Compound, Symmetry, System, Functional, Remark, Result
α-Al2O3, R-3c, "Ca dopant on an Al site next to a N dopant on an O site, charge +1, spin 1/2, about C1 symmetry, nucleus: Al with 4 O at 1.75 to 2.13 Å and 1 N at 1.88 Å, 1.88 Å from the atom with the most spin", DFT-HSE06, this charge is never the stable one; the isotropic part lacks core polarization, aluminum-27 A-tensor principal value closest to zero -0.71 MHz; principal ²⁷Al hyperfine coupling of second-largest magnitude -7.57 MHz; largest-magnitude principal value of the ²⁷Al hyperfine tensor -7.90 MHz
the aqueous reaction CH3C(O)OOH + SiH2(OH)(SiH3) → CH3COOH + SiH(OH)2(SiH3), -, "undissociated molecules at 1 mol/L in pure water, no explicit solvent", ωB97M-V/SMD//B3LYP-D4, checked against only a few measurements, ΔG_rxn at 25 °C -439.3 kJ mol⁻¹; electronic reaction energy ΔE -448.3 kJ mol⁻¹